Simulation summary

[HSE06] YCd2SbO6 in R3: magnetization M = 0.00 μ_B/atom
[r²SCAN] Ti2ZrO2 in Cmmm: magnetization M = 0.00 μ_B/atom
[r²SCAN] lithium metaarsenite (LiAsO2) in P21: magnetization M = 0.00 μ_B/atom
[r2SCAN+rVV10] CsGeIBr2 in P212121: magnetization M = 0.00 μ_B/atom
[rev-vdW-DF2] orthorhombic indium monosulfide: magnetization M = 0.00 μ_B/atom
[r²SCAN] SnGa2Ru in P42/mnm: magnetization M = 0.00 μ_B/atom
[r2SCAN+D4] 3R-molybdenum diselenide in R3m: magnetization M = 0.00 μ_B/atom
[r²SCAN] TlSe in P-3m1: magnetization M = 0.00 μ_B/atom
[r2SCAN+rVV10] BaAl2Te4 in I422: magnetization M = 0.00 μ_B/atom
[r2SCAN+rVV10] Hg2S2O7 in C2/c: magnetization M = 0.00 μ_B/atom
[r²SCAN] La4Pt2Au in Fdd2: magnetization M = 0.00 μ_B/atom
[HSE06] ordered Ga0.5Al0.5N in Pmm2: magnetization M = 0.00 μ_B/atom
[r2SCAN+rVV10] InGaS2 in P63mc: magnetization M = 0.00 μ_B/atom
[r²SCAN] KHf4CN4 in R-3m: magnetization M = 0.00 μ_B/atom
[r2SCAN+U] ULiF6 in R-3 (remark: the magnetic order is undecided): magnetization M = 0.12 μ_B/atom
[r2SCAN+rVV10] Ge3SbTe4I in P3m1: magnetization M = 0.00 μ_B/atom
[r2SCAN+rVV10] double perovskite AgCs2AsCl6: magnetization M = 0.00 μ_B/atom
[r²SCAN] Ca3PN in Pm-3m: magnetization M = 0.00 μ_B/atom
[PBEsol] ReNb3 in Immm: magnetization M = 0.00 μ_B/atom
[r²SCAN] Sn2SeS in R3m: magnetization M = 0.00 μ_B/atom
[r2SCAN+rVV10] In2PbSe4 in R-3m: magnetization M = 0.00 μ_B/atom
[r²SCAN] HgZr2N in P63/mmc: magnetization M = 0.00 μ_B/atom
[r²SCAN] Ti2LaKO6 in Amm2: magnetization M = 0.00 μ_B/atom
[r²SCAN] V2NbAl3O12 in C2/m: magnetization M = 0.00 μ_B/atom